Calculations on triclinic Se5S3 (P1) (pressurized to 6 GPa) with r2SCAN+D3(BJ) yield a lowest zone-centre optic mode frequency (negative when imaginary) of 40.79 1/cm.

With HISS+SOC, we obtain for rhombohedral AlGa3As3P (R3m) a calculated smallest direct gap of 1.925 eV.

With HSE06, we obtain for hexagonal Ga3Cu2La (P6/mmm) ((10-10) in-plane biaxial strain of +0.8%) a calculated Eg of 0.00 eV.

With SevenNet-0 (machine-learned potential), we obtain for monoclinic AuCuBaF6 (C2) a bulk modulus K of 34 GPa.

With r²SCAN, we obtain for InBiTa2O8 (P-1) (+0.8% biaxial strain in the (001) plane) an E_strain of 1.272 meV/atom and an average in-plane normal stress (+ tensile, − compressive) of 1.939 GPa.

Calculations on rhombohedral HfScN2 (R-3m) with HSE06 yield a lowest zone-centre optic mode frequency (negative when imaginary) of 188.4 1/cm.

Calculations on tetragonal GeC (germanium carbide) (P42/mnm) with B1WC yield a calculated Eg of 3.06 eV.

With HSE06, we obtain for rhombohedral W2TaB6 (R-3m) (-1.5% strain applied along the [11-20] axis) a volume of 8.8 Å3/atom.

Calculations on cubic ReNbTa2 (Fm-3m) with rev-vdW-DF2 yield a formation energy from the elements of -0.25 eV per atom.

With HSE06, we obtain for orthorhombic GaAl2Ag3Au3Y3 (Imm2) (+3.6% strain applied along the [001] axis) a calculated Eg of 0.00 eV.

Calculations on SrNbO2 (C2/m) (on the lattice of SrVO2) with PBEsol+DMFT yield a highest long-lived on-site d-electron moment in the paramagnetic (PM) phase of 0.553 Bohr magnetons, a maximum instantaneous local moment of a d shell of 1.735 Bohr magnetons and a ratio of the quasiparticle effective mass to the band mass of 1.576.

With PBEsol, we obtain for Ca2Pd3Sb (R-3m) a second-order elastic constant C33 of 181.3 GPa, a second-order elastic constant C44 of 29.55 GPa, an intraband plasma frequency ωp (isotropic average) of 4.608 eV, an intraband plasma frequency ωp (E ∥ ab) of 3.730 eV, an ωp ∥ c of 5.991 eV and a ⟨ρλ⟩ (orientational average) of 15.46 10⁻¹⁶ Ω m².

Calculations on monoclinic CaAl2O4 (monocalcium aluminate) (P21/m) ((001) in-plane biaxial strain of +1.6%) with PBEsol yield an E_strain of 6.227 meV/atom and an average in-plane normal stress (+ tensile, − compressive) of 5.895 GPa.

Calculations on 211 MAX phase AlTa2C (+2.4% (10-10) biaxial strain, out-of-plane dimension fixed) with PBEsol+SOC yield a DOS within ~0.2 eV of EF of 0.394 states/eV per atom.

With PET-OMAD-S+D3(BJ) (machine-learned potential), we obtain for rhombohedral YKSSe (R3m) a bulk modulus K of 47 GPa.

With SG4, we obtain for Cu2ZrSeS2 (Cm) a calculated Eg of 0.31 eV.

With vdW-DF3-opt2, we obtain for Li5NCl2 (R-3m) a volume of 13.5 Å3/atom.

Calculations on orthorhombic HfZrO4 (HZO) (Pmn21) with r²SCAN (remark: without LO-TO splitting) yield a highest phonon wavenumber at q = 0 (without LO–TO splitting) of 699 1/cm.

Calculations on TiNb5 (Cmmm) with HSE03 (remark: without LO-TO splitting) yield a highest phonon wavenumber at q = 0 (without LO–TO splitting) of 223 1/cm.

With r²SCAN, we obtain for monoclinic CaSnO3 (calcium stannate) (C2/m) (remark: doubtful: it includes the strain energy of another functional's geometry) a formation energy from the elements of -2.40 eV per atom.

Calculations on cubic Rh2HfSc (Fm-3m) with r²SCAN yield a DOS within ~0.4 eV of EF of 0.671 states/eV per atom.

Calculations on hexagonal ZnMg3O4 (P-6m2) ((0001) in-plane biaxial strain of -0.75%) with r²SCAN yield a volume of 10.9 Å3/atom.

Calculations on orthorhombic WTiSc (Imma) with r²SCAN yield a volumetric mass density of 8.081 g cm⁻³, a mean nearest-neighbor separation of 2.823 Å, an a-axis length of 5.255 Å, a b-axis lattice constant of 5.633 Å, a lattice parameter c of 7.682 Å and a ⟨d⟩ from the Sc site to its 16 NNs of 3.226 Å.

With r²SCAN, we obtain for cubic LiNa3Br4 (Pm-3m) a Debye temperature from elastic constants of 239.3 K.

Calculations on tetragonal NiIrMo2 (P4/mmm) with PET-OMat-S (machine-learned potential) yield a second-order elastic constant C44 of 171.3 GPa, a polycrystalline Poisson's ratio ν (Hill average) of 0.305, a longitudinal sound velocity vl (polycrystalline) of 5.712 km s⁻¹, a polycrystalline transverse sound velocity of 3.026 km s⁻¹ and a Debye temperature from elastic constants of 417.2 K.

Calculations on Mg3ZnS4 (P-43m) with PBEsol+D3 yield a calculated smallest direct gap of 2.743 eV.

With EAM (force field), we obtain for tetragonal PdTa2 (P4/nmm) a GH of 54.23 GPa, a Hill Young's modulus EH of 147.5 GPa, a second-order elastic constant C11 of 217.2 GPa, a second-order elastic constant C12 of 157.8 GPa, a second-order elastic constant C13 of 156.3 GPa and a second-order elastic constant C33 of 207.8 GPa.

With HSE06, we obtain for monoclinic Zr4Ti2B3C (C2) a formation energy from the elements of -0.53 eV per atom.

With PET-OMAD-S (machine-learned potential), we obtain for orthorhombic Be2C3 (Pnnm) (+3.6% [010] uniaxial strain, lateral dimensions fixed) an E_strain of 8.340 meV/atom and a longitudinal stress in uniaxial tension (+) or compression (−) of 8.978 GPa.

Calculations on trigonal AlZnAu2In (P3m1) with PBEsol yield a ρλ along the c-axis of 14.05 10⁻¹⁶ Ω m².

Calculations on rhombohedral ZnCd6Te7 (R3m) with HSE06 yield a formation energy from the elements of -0.59 eV per atom.

With PET-OMAD-S (machine-learned potential), we obtain for tetragonal CuAgBa2S4 (P4/mmm) (remark: without LO-TO splitting) a highest phonon wavenumber at q = 0 (without LO–TO splitting) of 295 1/cm.